Simulation summary

| Crystal | Symmetry | Case | Theory | Remark | Common logarithm of the equilibrium pair formation constant at 100 °C (pairs over the product of unbound solutes, each normalised per host atom, at infinite dilution) | Common logarithm of the equilibrium pair formation constant at 400 °C (pairs over the product of unbound solutes, each normalised per host atom, at infinite dilution) |
|---|---|---|---|---|---|---|
| ruthenium metal (Ru) | No. 194 | Cu_Ru + O_i defect complex, supercell, N<sub>sites</sub> = 96 | RPBE on rescaled r²SCAN geometries | not checked against measurements; the interaction reaches far, so further shells and periodic images may matter; only an order of magnitude, with no vibrational entropy | 6.0 | 3.4 |